Calculated properties

- loss of one Cl atom from adsorbed MoOCl3 to the Mo(110) surface, leaving MoOCl2* and Cl*, at an aluminum precoverage of 14.3 atoms per nm², 1.12 nm² cell: rev-vdW-DF2 (remark: this method missed its lab check on clean surfaces' barriers) E_TS relative to the gas-phase reactant -3.33 eV, transition-state destabilisation relative to the clean surface, both energies referenced to the gas (positive = less stable) 1.83 eV